tetragonal NaAlSi (P4/nmm), (100)-oriented surface, 12.3 Å film by WC => work function φ 3.37 eV
monoclinic NbPd (C2/m), (100)-oriented surface, 13.6 Å film by DFT (PBEsol) => work function φ 4.48 eV
C40 VSi2, (11-20)-oriented surface, 9.8 Å film by HISS => work function φ 4.48 eV; vs lab value: VSi2 (P6222): work function = 3.2 eV (298 K)
MnFe3Co, slab model of the (010) surface, about 8 Å thick (on the ordered crystal's own axes), with Pt for the outermost Mn by DFT (r2SCAN) => work function φ 4.96 eV
MgNi2Ga (P4/mmm), (110) surface, 8.3 Å film by HISS+SOC => work function φ 4.29 eV
Rh5Cu (P4/mmm), (110) surface, 7.6 Å film by MGGAC => work function φ 5.11 eV
tetragonal NiAg8 (I4/mmm), (110)-oriented surface, 12.0 Å film by DFT (r2SCAN) => work function φ 4.26 eV
hexagonal ZrAuIn (P6_3mc), (11-20)-oriented surface, 4.6 Å film by DFT (LDA) => work function φ 4.58 eV
orthorhombic HfCoSi (Pnma), (010)-oriented surface, 7.6 Å film by DFT (PBEsol) => work function φ 4.44 eV
SrRh2Zn, (11-20) film, about 11 Å thick (on the ordered crystal's own axes), with Co for the outermost Rh by DFT (LDA) => work function φ 3.10 eV
Ca2PtAu (P4/mmm), (110) surface, 9.9 Å film by r2SCAN+SOC => work function φ 2.88 eV
tetragonal Hf3Ru2Pd (P4/mmm), (101)-oriented surface, 12.1 Å film by DFT (PBEsol) => work function φ 3.77 eV
Ru2RhCoAl4 (R3m), (11-20) surface, 6.2 Å film by DFT (LDA) => work function φ 4.96 eV
Ni2InGa2, slab model of the (10-10) surface, about 11 Å thick (on the ordered crystal's own axes) by MVS => work function φ 4.82 eV
MgPdF4, (010) film, about 13 Å thick ({110} on the underlying tetragonal axes) by DFT (PBEsol) => work function φ 6.30 eV
tetragonal Hf3Co2Cu (P4/mmm), (110)-oriented surface, 8.9 Å film by DFT (r2SCAN) => work function φ 3.93 eV